DFT results

Formula & Method & Remark & Result \\
\hline
glassy Cu44Zr29Ni16B11 (at.%) & r2SCAN & a learned potential made the glass; this method failed its lab check & total thermal conductivity (600 K) 8.99 W/(m K) \\
(SnO2)0.693(Ga2O3)0.17(In2O3)0.137 glass & r2SCAN & a learned potential made the glass & static dielectric constant 14.548 \\
glassy Fe60Co29Nb11 (at.%) & r2SCAN & a learned potential made the glass; some cells are partly ordered & harmonic heat capacity (100 K) 0.229 J/(g K); harmonic heat capacity (150 K) 0.307 J/(g K); harmonic heat capacity (200 K) 0.346 J/(g K); harmonic heat capacity (250 K) 0.367 J/(g K); harmonic heat capacity (300 K) 0.379 J/(g K); harmonic heat capacity (400 K) 0.392 J/(g K) \\
amorphous Si43N31H26 at 2.597 g/cm³ & r2SCAN+rVV10 & a learned potential made the glass & Young's modulus 152.909 GPa; mean bond length 1.875 Å; formation energy -0.483 eV/atom; pressure 4.908 GPa \\
glassy Zr73Al27 (at.%) & r2SCAN & a learned potential made the glass & Kubo-Greenwood resistivity at 300 K 174 μΩ cm \\
amorphous In50Zn50 oxide & r2SCAN+rVV10 & a learned potential made the glass & density 6.392 g/cm³; Young's modulus 101.984 GPa; mean coordination of the cations 4.833; mean bond length 2.084 Å; formation energy -1.676 eV/atom \\
Ni72N28 glass (at.%) & r2SCAN & a learned potential made the glass & density 7.51 g/cm³ \\
amorphous Sn44In39Ga17 oxide & r2SCAN+rVV10 & a learned potential made the glass & density 6.444 g/cm³; Young's modulus 119.187 GPa; mean coordination of the cations 5.546; mean bond length 2.078 Å; formation energy -1.809 eV/atom \\
Si0.53Al0.47O1.586N0.119 glass & r2SCAN+rVV10 & a learned potential made the glass & harmonic heat capacity (100 K) 0.244 J/(g K); harmonic heat capacity (150 K) 0.405 J/(g K); harmonic heat capacity (200 K) 0.544 J/(g K); harmonic heat capacity (250 K) 0.660 J/(g K); harmonic heat capacity (300 K) 0.756 J/(g K); harmonic heat capacity (400 K) 0.897 J/(g K) \\
Ge21Sb23Te56 glass (at.%) & r2SCAN+rVV10 & a learned potential made the glass & harmonic heat capacity (500 K) 0.216 J/(g K); harmonic heat capacity (600 K) 0.216 J/(g K) \\
Si41B29N30 glass (at.%, 2.800 g/cm3) & r2SCAN+rVV10 & a learned potential made the glass & Cahill-Pohl minimum thermal conductivity at 300 K 1.5 W/(m K); Cahill-Pohl minimum thermal conductivity at high temperature 2.3 W/(m K); longitudinal speed of sound 9.60 km/s; transverse speed of sound 5.41 km/s \\
glassy Ni59Co26Hf15 (at.%) & r2SCAN & a learned potential made the glass; some cells are partly ordered & harmonic heat capacity (100 K) 0.192 J/(g K); harmonic heat capacity (150 K) 0.250 J/(g K); harmonic heat capacity (200 K) 0.278 J/(g K); harmonic heat capacity (250 K) 0.294 J/(g K); harmonic heat capacity (300 K) 0.303 J/(g K); harmonic heat capacity (400 K) 0.312 J/(g K) \\